DFT results

formula & symmetry & method & V/N [Å3/atom] \\
\hline
Ge3P4 & No. 215 & r2SCAN meta-GGA & 20.3 \\